Simulation summary

UMg$_2$Na$_3$S$_6$ (C2/m, #12) / r²SCAN / elastic constant (C44): 29.1 GPa / elastic constant (C55): 29.1 GPa / elastic constant (C66): 32.0 GPa / elastic constant (C15): -4.2 GPa / elastic constant (C25): 4.2 GPa / elastic constant (C35): 0.2 GPa
Ga$_4$Ti$_2$Hf (I4/mmm, #139) / r²SCAN / elastic constant (C11): 229 GPa / elastic constant (C12): 108 GPa / elastic constant (C13): 68.4 GPa / elastic constant (C33): 199 GPa / elastic constant (C44): 63.2 GPa / elastic constant (C66): 129 GPa
SrIrPdIn2 (P4/nmm) / r²SCAN (remark: elastically unstable) / elastic constant (C11): 109 GPa / elastic constant (C12): 63.8 GPa / elastic constant (C13): 89.6 GPa / elastic constant (C33): 117 GPa / elastic constant (C44): -1.4 GPa / elastic constant (C66): 11.6 GPa
Ga$_5$Co$_2$Ti$_4$ (P2/m, #10) / r²SCAN / elastic constant (C11): 236 GPa / elastic constant (C12): 64.3 GPa / elastic constant (C13): 88.3 GPa / elastic constant (C22): 212 GPa / elastic constant (C23): 86.1 GPa / elastic constant (C33): 235 GPa
Co$_4$Ta$_5$P$_4$ (I4/m, #87) / r²SCAN / elastic constant (C16): 0.4 GPa
Mn6C2N (P-31m) / r²SCAN / elastic constant (C11): 299 GPa / elastic constant (C12): 122 GPa / elastic constant (C13): 104 GPa / elastic constant (C33): 323 GPa / elastic constant (C44): 94.7 GPa / elastic constant (C15): 7.5 GPa
ZnRh$_3$La$_4$ (Pmm2, #25) / r²SCAN / elastic constant (C44): 23.9 GPa / elastic constant (C55): 11.1 GPa / elastic constant (C66): 17.7 GPa
moganite (SiO2) (C2/c) / r²SCAN / elastic constant (C46): 9.4 GPa
CaRuAsF (P4/nmm) / r²SCAN / elastic constant (C11): 169 GPa / elastic constant (C12): 77.5 GPa / elastic constant (C13): 62.1 GPa / elastic constant (C33): 103 GPa / elastic constant (C44): 41.7 GPa / elastic constant (C66): 75.7 GPa
WMg$_3$N$_4$ (Pmn2$_1$, #31) / r²SCAN / elastic constant (C44): 68.7 GPa / elastic constant (C55): 73.5 GPa / elastic constant (C66): 60.7 GPa
C$_8$H$_8$DyNO$_9$ (P$\bar{1}$, #2) / r2SCAN+rVV10 / elastic constant (C24): 6.4 GPa / elastic constant (C25): 0.1 GPa / elastic constant (C26): -0.5 GPa / elastic constant (C34): -18.5 GPa / elastic constant (C35): 10.7 GPa / elastic constant (C36): -5.2 GPa
Y4Cu2In5 (P2/m) / r²SCAN / elastic constant (C44): 48.6 GPa / elastic constant (C55): 29.4 GPa / elastic constant (C66): 54.7 GPa / elastic constant (C15): -7.5 GPa / elastic constant (C25): -0.2 GPa / elastic constant (C35): 5.1 GPa
GaCsSiO$_4$ (P6$_3$, #173) / r²SCAN / elastic constant (C11): 103 GPa / elastic constant (C12): 46.8 GPa / elastic constant (C13): 45.5 GPa / elastic constant (C33): 178 GPa / elastic constant (C44): 43.6 GPa
GaInMgY (Pmmm, #47) / r²SCAN / elastic constant (C44): 53.8 GPa / elastic constant (C55): 54.2 GPa / elastic constant (C66): 51.1 GPa
C$_7$H$_6$Cl$_2$N$_2$S (P$\bar{1}$, #2) / r2SCAN+rVV10 / elastic constant (C24): 0.1 GPa / elastic constant (C25): -3.0 GPa / elastic constant (C26): 0.0 GPa / elastic constant (C34): 2.5 GPa / elastic constant (C35): -11.4 GPa / elastic constant (C36): -0.2 GPa
PbMo$_2$O$_{11}$Se$_2$ (P$\bar{1}$, #2) / r2SCAN+rVV10 / elastic constant (C11): 61.2 GPa / elastic constant (C12): 18.2 GPa / elastic constant (C13): 26.6 GPa / elastic constant (C22): 134 GPa / elastic constant (C23): 45.9 GPa / elastic constant (C33): 73.1 GPa
hR3-CaSi$_2$ / r²SCAN / elastic constant (C11): 141 GPa / elastic constant (C12): 39.1 GPa / elastic constant (C13): 25.3 GPa / elastic constant (C33): 141 GPa / elastic constant (C44): 47.4 GPa / elastic constant (C14): 4.2 GPa
C$_8$H$_8$N$_6$NiS$_2$ (P2$_1$/c, #14) / r2SCAN+rVV10 / elastic constant (C11): 38.8 GPa / elastic constant (C12): 7.4 GPa / elastic constant (C13): 6.1 GPa / elastic constant (C22): 44.7 GPa / elastic constant (C23): 9.1 GPa / elastic constant (C33): 23.3 GPa
Cr$_5$Mo (Cmmm, #65) / r²SCAN / elastic constant (C44): 98.4 GPa / elastic constant (C55): 101 GPa / elastic constant (C66): 153 GPa
YAgSnS4 (Imma) / r²SCAN / elastic constant (C44): 26.4 GPa / elastic constant (C55): 32.3 GPa / elastic constant (C66): 12.7 GPa
In$_6$Pd$_3$Sr$_2$ (P$\bar{6}$2m, #189) / r²SCAN / elastic constant (C11): 94.9 GPa / elastic constant (C12): 52.7 GPa / elastic constant (C13): 42.8 GPa / elastic constant (C33): 90.3 GPa / elastic constant (C44): 20.9 GPa
C3H3NO2S2 (P21/c) / r2SCAN+rVV10 / elastic constant (C44): 12.9 GPa / elastic constant (C55): 5.1 GPa / elastic constant (C66): 6.6 GPa / elastic constant (C15): 0.1 GPa / elastic constant (C25): -3.0 GPa / elastic constant (C35): 10.0 GPa
ZnPdMg (Cmcm, #63) / r²SCAN / elastic constant (C44): 58.3 GPa / elastic constant (C55): 71.7 GPa / elastic constant (C66): 71.2 GPa
Zn$_3$IrBa (Pm$\bar{3}$m, #221) / r²SCAN / elastic constant (C11): 183 GPa / elastic constant (C12): 23.0 GPa / elastic constant (C44): 10.6 GPa
Sn6Te5Se (C2/m) / r2SCAN+rVV10 / elastic constant (C11): 88.0 GPa / elastic constant (C12): 19.9 GPa / elastic constant (C13): 35.2 GPa / elastic constant (C22): 87.1 GPa / elastic constant (C23): 35.9 GPa / elastic constant (C33): 72.1 GPa
Mo$_3$VNb$_2$ (P4/mmm, #123) / r²SCAN / elastic constant (C11): 386 GPa / elastic constant (C12): 147 GPa / elastic constant (C13): 148 GPa / elastic constant (C33): 391 GPa / elastic constant (C44): 43.5 GPa / elastic constant (C66): 46.3 GPa
Ga$_5$Gd$_3$O$_{12}$ garnet / r²SCAN / elastic constant (C11): 284 GPa / elastic constant (C12): 118 GPa / elastic constant (C44): 88.9 GPa [measured: C11 = 285 GPa (garnet, single crystal, 298 K), C12 = 116.01 GPa (garnet, single crystal, 293 K), C44 = 90.2 GPa (garnet, single crystal, 293 K, sample labelled [100])]
SnCs$_2$SeS$_2$ (C2/m, #12) / r2SCAN+rVV10 / elastic constant (C11): 26.7 GPa / elastic constant (C12): 5.4 GPa / elastic constant (C13): 13.5 GPa / elastic constant (C22): 36.9 GPa / elastic constant (C23): 5.4 GPa / elastic constant (C33): 39.1 GPa
Sn$_3$Ti$_2$Hf$_3$ (P6$_3$/mcm, #193) / r²SCAN / elastic constant (C11): 214 GPa / elastic constant (C12): 124 GPa / elastic constant (C13): 47.2 GPa / elastic constant (C33): 253 GPa / elastic constant (C44): 55.4 GPa
VLi$_3$F$_6$ (Pna2$_1$, #33) / r2SCAN+U / elastic constant (C11): 84.8 GPa / elastic constant (C12): 41.6 GPa / elastic constant (C13): 33.5 GPa / elastic constant (C22): 102 GPa / elastic constant (C23): 56.9 GPa / elastic constant (C33): 111 GPa
BiSn$_4$In (C2/m, #12) / r²SCAN / elastic constant (C46): 4.7 GPa
Ag$_2$MgBa$_2$ (C2/m, #12) / r²SCAN / elastic constant (C11): 25.8 GPa / elastic constant (C12): 22.5 GPa / elastic constant (C13): 17.9 GPa / elastic constant (C22): 40.4 GPa / elastic constant (C23): 18.9 GPa / elastic constant (C33): 37.6 GPa